First-principles data

When B on S's site in free-standing monolayer 1T-HfS2 is calculated with r2SCAN+rVV10 (remark: a shallow level, mostly set by the cell's size; depends on the cell's size; such values missed their lab check), the ε(0/1+) − E$_{v}$ is 1.37 eV, the donor ionization energy (0/1+) is 0.26 eV and the ε(+1/0) − E$_{vac}$ is -5.34 eV.

We ran DD-RSH-CAM on a platinum atom occupying an yttrium lattice site in cubic yttria (Ia$\bar{3}$, #206) (Wyckoff position 24d, coordinated by 6 O at an average distance of 2.28 Å) (remark: spin-orbit coupling matters here, and is left out; less sure for a partly filled d or f shell; the carriers may be the host's own; a charge may not be stable; the host's gap may be too wide) and found that its ε(2+/3+) − E$_{v}$ is 1.25 eV and its E$_{c}$ − ε(2+/3+) is 5.83 eV.

We ran DD-RSH-CAM + a hydrogenic model with r2SCAN's band mass on interstitial sodium in sphalerite zinc(II) selenide (remark: a lower state may be missing; this method missed its lab check) and found that its ε(0/1+) − E$_{v}$ is 3.06 eV and its donor ionization energy (0/1+) is 0.02 eV.

We ran DFT-HSE06 on interstitial oxygen in beta-silicon nitride (P6$_{3}$/m, #176) (total magnetic moment 1 μB for q = -1 and 0 μB for q = -2) (remark: one charge is never the lowest (negative U)) and found that its ε(2−/1−) − E$_{v}$ is 2.39 eV and its E$_{c}$ − ε(2−/1−) is 3.38 eV.

When As on Si's site next to F on O's site in alpha-quartz SiO2 (P3221) (in its lowest form at each charge) is calculated with DD-r2SCAN (remark: not checked against measurements), the ε(2−/0) − E$_{v}$ is 8.86 eV, the dε(0/-2)/dP, referenced to the VBM is -49 meV/GPa and the pressure coefficient of the (0/-2) transition level relative to the conduction band, as depth below the CBM is 178 meV/GPa.

We ran DFT-HSE06 on the complex formed by a native carbon interstitial and interstitial oxygen in 4H-silicon carbide (P6$_{3}$mc, #186) (lowest-energy configuration for each charge state) (remark: not checked against measurements) and found that its ε(1+/2+) − E$_{v}$ is 1.12 eV, its dε(+2/+1)/dP, referenced to the VBM is 3 meV/GPa and its pressure coefficient of the (+2/+1) transition level relative to the conduction band, as depth below the CBM is -1 meV/GPa.

When interstitial argon in zirconium dioxide (Pca2$_{1}$, #29) is calculated with DD-RSH-CAM (remark: the carriers may be the host's own; a lower state may be missing; the guest may have taken a host atom's site; this method missed its lab check), the ε(0/2+) − E$_{v}$ is 2.43 eV and the E$_{c}$ − ε(0/2+) is 4.03 eV.

We ran dielectric-dependent range-separated hybrid r2SCAN on P_S defect in a free-standing 2H-MoS$_{2}$ monolayer (remark: such values missed their lab check) and found that its ε(0/1+) − E$_{v}$ is -0.06 eV, its donor ionization energy (0/1+) is 2.81 eV, its ε(+1/0) − E$_{vac}$ is -6.71 eV, its acceptor ionization energy (1−/0) is 1.04 eV, its E$_{c}$ − ε(1−/0) is 1.71 eV and its ε(0/-1) − E$_{vac}$ is -5.61 eV.